{"formula": "Zr4AlC3", "sg": "P6_3/mmc, hexagonal", "xc": "r2SCAN+rVV10", "width of the hyperbolic range of photon energy [eV]": 0.00, "chroma C*": 3, "lightness L*": 74, "redness a*": 3, "yellowness b*": 2, "least plasma energy over polarisations [eV]": 1.63}
{"formula": "Ca3Mg2Hg3", "sg": "P6_3/mcm, hexagonal", "xc": "r2SCAN meta-GGA", "width of the hyperbolic range of photon energy [eV]": 0.00, "chroma C*": 2, "lightness L*": 86, "redness a*": -1, "yellowness b*": 1, "least plasma energy over polarisations [eV]": 2.88}
{"formula": "Li4La3Pt4", "sg": "Immm, orthorhombic", "xc": "r2SCAN meta-GGA", "width of the hyperbolic range of photon energy [eV]": 0.00, "chroma C*": 13, "lightness L*": 68, "redness a*": 13, "yellowness b*": 0.0, "least plasma energy over polarisations [eV]": 2.82}
{"formula": "1T-TaSe2", "sg": "P-3m1", "xc": "r2SCAN meta-GGA", "width of the hyperbolic range of photon energy [eV]": 0.46, "chroma C*": 24, "lightness L*": 67, "redness a*": 8, "yellowness b*": 23, "least plasma energy over polarisations [eV]": 2.60}